We ran r2SCAN on the YInS₃ (001) surface (P2₁/m, no. 11) and found that its ionization energy is 6.9 eV. When the VOCl (001) surface (Pmmn, no. 59) is calculated with r2SCAN, the ionization energy is 6.1 eV. When the Sm₂Ta₃O₈S₂ (021) surface (Pbam, no. 55) is calculated with r2SCAN (remark: 4f levels left out), the ionization energy is 4.4 eV. We ran r2SCAN+rVV10 on the cubic CaHfO₃ (100) surface and found that its ionization energy is 5.2 eV. When the (20-1) surface of Ba2Ti6O13 (C2/m) is calculated with r2SCAN, the ionization energy is 2.9 eV. When the KTl(CN)₄ (100) surface (I4₁/a, no. 88) is calculated with r2SCAN+rVV10, the ionization energy is 6.0 eV. When the RbGd₂CuTe₄ (130) surface (Cmcm, no. 63) is calculated with r2SCAN+rVV10, the ionization energy is 4.5 eV. When the Sb₂SiTe₄ (0001) surface (R3̄m, no. 166) is calculated with r2SCAN+rVV10, the ionization energy is 4.8 eV. When the Bi₂OSe₂ (100) surface (C2/m, no. 12) is calculated with r2SCAN+D4, the ionization energy is 5.3 eV. When the CuTiF₆ (010) surface (P1̄, no. 2) is calculated with r2SCAN+rVV10, the ionization energy is 8.1 eV. When the (11-20) surface of HgCd4Se5 (P3m1) is calculated with r2SCAN+rVV10, the ionization energy is 5.8 eV. When the Ba₂BN₂Br (101̄4) surface (R3̄m, no. 166) is calculated with r2SCAN+rVV10, the ionization energy is 3.6 eV.